1. Zn2Pt19Ag15 (Cm), far pair: DFT-r2SCAN density of states within about 0.4 eV of the Fermi energy 0.665 states/eV per atom
2. Fe11Si5 (Pm-3m), Sb substituting for Si (site 2 of 3), 20% Sb: mTASK density of states within about 0.4 eV of the Fermi energy 0.522 states/eV per atom, spin polarization near the Fermi level -46.13 %, total magnetization of the cell 26.71 μ_B, largest atomic spin magnetic moment 2.876 μ_B